First-principles data

1. ZrMnIr (space group Imma, No. 74), +1.5% biaxial strain in the (001) plane, other dimensions held: MACE-MPA-0 (machine-learned potential) strain energy per atom 8.211 meV/atom, direction-averaged in-plane stress σ<sub>ip</sub> (positive for tension) 5.279 GPa
2. MgZnSe<sub>2</sub> (space group Pmc2<sub>1</sub>, No. 26): DFT (LDA) CBM effective mass 0.14 m_0
3. HfZr<sub>3</sub>O<sub>8</sub> (space group P422, No. 89): rVV10 V/N 11 Å3/atom
4. HfZrSeO5 (space group Pm), -0.5% uniaxial strain along [010]: HSE06+D3 (remark: doubtful) hole effective mass (harmonic mean over directions) 0.637 m_0